Computed values

We ran PBE0-D3(BJ)/SMD//B3LYP-D4 on the cleavage by HF2⁻ with NH4⁺ of the Si–O bond of Si(NH2)3–OSiH3, a silicon oxynitride cluster, in aqueous medium (3 further explicit waters, etchant at 1 mol/L, its parts already together, associative path) (remark: this method missed its lab check; the change with temperature is unreliable; probably overstates the barrier, as another protonated group would leave first) and found that its log10 of the reaction rate per bond in 1/s from the Eyring equation at 80 °C with the preassociated etchant complex at 1 M is -0.9.

When an excess boron atom in a-Ti60Ni40 (in one cell, at the highest saddle of the easiest endless path, with nearby atoms Ni 1.88, Ni 1.93, Ti 2.17, Ti 2.23, Ti 2.25, Ti 2.41 Å away) is calculated with r²SCAN (remark: a learned potential made the glass; no mode is imaginary here, as the unstable one also moves the host), the lowest of the three B vibrational frequencies with host atoms fixed is 386 cm^-1, the partial-Hessian vibrational frequency (only the B atom displaced, middle of three modes) is 497 cm^-1 and the B vib. freq. (highest of 3, fixed host) is 701 cm^-1.

We ran ωB97M-V/C-PCM//B3LYP-D4 on B–O bond cleavage in B(OH)2-OSi(OH)3 (a borosilicate glass cluster model) by HF2⁻ in aqueous solution (4 further explicit waters, etchant at 1 mol/L, associative path) (remark: this method missed its lab check; the change with temperature is unreliable) and found that its log10 of the Eyring rate constant per bond (s⁻¹) at 80 °C and 1 M etchant is 5.3.

We ran r2SCAN-D4/SMD//B3LYP-D4 on the aqueous cleavage of the Mo-O bond of MoO2(OH)-OMoO2OH (a cluster model of MoO3) by HF2⁻ (6 further explicit waters, etchant at 1 mol/L, a path on which the metal first binds the new group) (remark: this method missed its lab check; the change with temperature is unreliable; the metal has fewer neighbors than in many solids, so may react far more easily than its film; the metal may hold too few waters; ωB97M-V's barriers on metals are below measured ones; forms with a further bridge, which can be much lower, were left out) and found that its log10 of the Eyring rate constant per bond (s⁻¹) at 80 °C and 1 M etchant is 7.6.